First-principles data

bare TiN (100) substrate, N atom (in H9NSi3; bonded to 3 Si, and to Ti of the surface) of reacted trisilylamine (rearranged), at a coverage of 0.86/nm² | RPBE ΔSCF on r2SCAN+rVV10 geometries (remark: its lab check passed, but had no case like this; other products may be lower) | binding energy Eb of the nitrogen 1s level with respect to the Fermi energy after calibration to one experimental line 398.12 eV | N 1s relative binding energy (substrate line set to zero) 0.90 eV
bare monoclinic HfO2(-111), ordered monolayer of the phosphonic acid C11H23O3P (R-PO(OH)2 → RPO3H* + H*, R = undec-10-enyl, H* on a surface anion), 2.29 molecules per nm², 1 per cell | r2SCAN+rVV10 on rev-vdW-DF2 geometries (remark: not checked against measurements; protons moved, so the layer isn't quite the equation's product) | reaction energy per molecule relative to the uncoated surface and gas-phase molecules (negative = favorable) -4.78 eV
layered hexagonal (held flat) GaN with Sc on 45.8% of the cation sites, stress-free, one quasi-random Ga26Sc22N48 cell | r2SCAN+rVV10 | cell volume normalised by the number of cation sites 23.99 Å3 | c/a lattice parameter ratio 1.286
a-SiO2 (4.1 OH/nm²), reaction C2H5O* → C2H4 + OH* at a full inhibitor layer of ethanol (bound by EtOH + OH* → C2H5O* + H2O; 3.4 per nm²), cell footprint 1.45 nm² | rev-vdW-DF2//r2SCAN+rVV10 (remark: r2SCAN+rVV10 missed its lab check on layers' densities and losses; one patch of a glass that a learned potential made; the slab has a lower form) | activation energy barrier 2.38 eV | E_rxn, adsorbed final state 0.51 eV | reaction energy ΔE, products fully separated 0.92 eV | desorption energy E_des of the gas-phase product 0.41 eV
an isolated pair of neutral Mn and Rh atoms, lowest electronic state found, the interaction energy over the bare nuclei's repulsion | scalar-relativistic r2SCAN (remark: not checked against measurements) | screening function at an interatomic distance of 0.25 Å 0.176 | screening function at an interatomic distance of 0.3 Å 0.136 | screening function at an interatomic distance of 0.35 Å 0.107 | screening function at an interatomic distance of 0.4 Å 0.0849 | screening function at an interatomic distance of 0.45 Å 0.0683 | screening function at an interatomic distance of 0.5 Å 0.0557
SrTiO3 in the perovskite structure with 1 La and 1 Al substituting for Sr and Ti, respectively, per 4 f.u., lowest arrangement found, (001) film clamped to the lattice of LaNiO3, space group P2, pseudocubic axes a ≤ b | LDA (remark: the same calculation in r2SCAN+rVV10 missed its lab check; for one orientation of the dopants; r2SCAN+rVV10 missed a lab check of how strain shifts anatase's soft mode; omits the quantum motion that keeps real SrTiO3 non-polar) | polar soft-mode frequency ωSM along a 183 1/cm | soft phonon frequency for polarization along b 151 1/cm | frequency of the c-polarised soft phonon 155 1/cm | relative weight of the soft mode in the phonon part of the permittivity (E ∥ a) 0.37 | Δε_soft/ε_ion along b 0.42 | relative weight of the soft mode in the phonon part of the permittivity (E ∥ c) 0.32
AlN, C_{N}-H_{i} complex, in the q = 0 charge state | r²SCAN | mean Bader charge per atom for 3 Al atoms lying 1.9 Å from the defect center 2.38 e | Bader charge of one Al atom 2.5 Å from the defect center 2.39 e | mean Bader charge per atom for 2 N atoms lying 2.6 Å from the defect center -2.39 e | mean Bader charge per atom for 2 N atoms lying 2.8 Å from the defect center -2.40 e | mean Bader charge per atom for 3 Al atoms lying 3.1 Å from the defect center 2.40 e | Bader charge of one N atom 3.2 Å from the defect center -2.40 e
the gas-phase reaction [Ag(Me-amd)]2 → 2 Ag(Me-amd), Me-amd: N,N'-dimethylacetamidinato | a collision-limit estimate on ωB97M(2)//PBE0-D3(BJ) (remark: not checked against measurements) | log10 of the upper-bound first-order rate constant (s⁻¹) in the high-pressure limit at 200 °C -13.4 | log10 of the upper-bound first-order rate constant (s⁻¹) in the high-pressure limit at 300 °C -7.4 | log10 of the upper-bound first-order rate constant (s⁻¹) in the high-pressure limit at 400 °C -3.1